DFT results

Calculations on monoclinic Cs1 S2 Sb1 in P21/c with r2SCAN with independent particles and HSE06's gap, at 589 nm yield a birefringence at 589 nm, if that lies below the direct gap of 0.468 and a refractive index at 589 nm, if that lies below the direct gap of 2.61.

Calculations on orthorhombic MgSiN2 with r2SCAN with independent particles and HSE06's gap, at 589 nm yield a birefringence at 589 nm, if that lies below the direct gap of 0.021 and a refractive index at 589 nm, if that lies below the direct gap of 2.00.

Calculations on La2Sn2O7 in Fd-3m with r2SCAN with independent particles and HSE06's gap, at 589 nm yield a birefringence at 589 nm, if that lies below the direct gap of 0.000 and a refractive index at 589 nm, if that lies below the direct gap of 2.02.

Calculations on orthorhombic La2 O7 Ti2 in Cmc21 with r2SCAN with independent particles and HSE06's gap, at 589 nm yield a birefringence at 589 nm, if that lies below the direct gap of 0.031 and a refractive index at 589 nm, if that lies below the direct gap of 2.22.

With r2SCAN with independent particles and HSE06's gap, at 589 nm, we obtain for orthorhombic Al1 N2 Y1 in Pna21 a birefringence at 589 nm, if that lies below the direct gap of 0.058 and a refractive index at 589 nm, if that lies below the direct gap of 2.33.

With r2SCAN+U with independent particles and r2SCAN+U's gap, at 589 nm, we obtain for NiAsO3 in P-31m a birefringence at 589 nm, if that lies below the direct gap of 0.220 and a refractive index at 589 nm, if that lies below the direct gap of 2.19.

Calculations on rhombohedral Bi1 Lu1 O3 in R3c with r2SCAN with independent particles and HSE06's gap, at 589 nm yield a birefringence at 589 nm, if that lies below the direct gap of 0.018 and a refractive index at 589 nm, if that lies below the direct gap of 2.21.

With r2SCAN with independent particles and HSE06's gap, at 589 nm, we obtain for α-Bi2O3 in P21/c a birefringence at 589 nm, if that lies below the direct gap of 0.119 and a refractive index at 589 nm, if that lies below the direct gap of 2.44.

Calculations on LaBi7Ti6O24 in P1 with r2SCAN with independent particles and HSE06's gap, at 589 nm yield a birefringence at 589 nm, if that lies below the direct gap of 0.056 and a refractive index at 589 nm, if that lies below the direct gap of 2.40.

Calculations on monoclinic Mg1 Na2 Sn1 Te4 in C2 with r2SCAN+rVV10 with independent particles and G0W0's gap, at 589 nm yield a birefringence at 589 nm, if that lies below the direct gap of 0.302 and a refractive index at 589 nm, if that lies below the direct gap of 2.84.

With r2SCAN with independent particles and HSE06's gap, at 589 nm, we obtain for hexagonal B1 Ca3 O3 Sb1 in P63/mmc a birefringence at 589 nm, if that lies below the direct gap of 0.108 and a refractive index at 589 nm, if that lies below the direct gap of 2.43.

Calculations on hexagonal YGaO3 in P63cm with r2SCAN with independent particles and HSE06's gap, at 589 nm yield a birefringence at 589 nm, if that lies below the direct gap of 0.007 and a refractive index at 589 nm, if that lies below the direct gap of 1.94.

Calculations on rhombohedral B2 O6 Pb1 Ti1 in R-3 with r2SCAN with independent particles and HSE06's gap, at 589 nm yield a birefringence at 589 nm, if that lies below the direct gap of 0.076 and a refractive index at 589 nm, if that lies below the direct gap of 2.13.

With r2SCAN with independent particles and HSE06's gap, at 589 nm, we obtain for Bi2(SO4)3 in C2/c a birefringence at 589 nm, if that lies below the direct gap of 0.059 and a refractive index at 589 nm, if that lies below the direct gap of 1.77.

With r2SCAN with independent particles and HSE06's gap, at 589 nm, we obtain for monoclinic F10 O2 Sn3 Sr1 in C2/m a birefringence at 589 nm, if that lies below the direct gap of 0.044 and a refractive index at 589 nm, if that lies below the direct gap of 1.54.

Calculations on ZrGe2O6 in Pbcn with r2SCAN with independent particles and HSE06's gap, at 589 nm yield a birefringence at 589 nm, if that lies below the direct gap of 0.050 and a refractive index at 589 nm, if that lies below the direct gap of 2.06.